First-principles data

Q: What does HISS give for C_Si in the vicinity of the Si₄O₅N₂/Si(001) interface (3.5 Å deep in Si, measured from interface 1) (remark: one site in one model; shallow levels aren't counted)?
A: The stable charge q for EV ≤ EF ≤ EC of Si is 0.00 e.